Computed values

r2SCAN+D3(BJ)-ATM gives Cl substituting for Br (site 2 of 2) in RbK2SbBr6 in R3 (1 in 18) (remark: doubtful: it includes the strain energy of another functional's geometry) a substitution energy of -0.25 eV. DFT (r2SCAN) gives Ti3TaCo8 in R3m (remark: doubtful) a length of lattice vector a of 4.734 Å and a lattice constant c of 23.22 Å. DFT-PBEsol predicts that the Ge(Sb) defect in SnAuSb in No. 198 (1 of 8 replaced) has a substitution energy of 0.34 eV. DFT (r2SCAN) gives a neutral Na interstitial in Na2Ga2GeS6 in Fdd2 (44-atom cell) a net spin magnetic moment per cell of 1 μB and a largest on-site spin moment of 0.197 μB. hybrid DFT (HSE06) predicts that the W(Cr) defect in Al3CrLa2 in No. 194 (1 of 6 replaced) has an electronic density of states near the Fermi level (within about 0.4 eV) of 0.476 states/eV per atom, a spin polarization near the Fermi level of -0.96 %, a net spin magnetic moment per cell of 16.42 μB and a largest on-site spin moment of 3.939 μB. DFT (r2SCAN) predicts that Sn3Co2V in No. 65 has a computed band gap of 0.00 eV. DFT-PBEsol gives RuZr5HfS in No. 1 a computed band gap of 0.00 eV. hybrid DFT (HSE06) gives a (101)-oriented Zn4Au5Ge surface in No. 123 (slab thickness = 12.5 Å) a computed band gap of 0.00 eV. hybrid DFT (HSE06) predicts that a (100)-oriented CuAgF3 surface in No. 62 (slab thickness = 5.5 Å) (remark: doubtful) has a largest on-site spin moment of 0.823 μB. DFT-PBEsol gives Al2BaGe2 in No. 69 a length of lattice vector a of 6.049 Å, a cell length b of 6.059 Å, a lattice constant c of 12.36 Å, a mass density of 4.934 g/cm³, an average nearest-neighbor distance of 2.770 Å and a mean bond length at the Ba site for 16-fold coordination of 3.592 Å. DFT-PBEsol predicts that Pd5CoFe6 in No. 71 has a net magnetization of 1.68 Bohr magnetons per atom. DFT (r2SCAN) gives the (11-20) surface of Ta2NbCN2 in P3m1 (7.4 Å film) an electronic density of states near the Fermi level (within about 0.2 eV) of 0.505 states/eV per atom.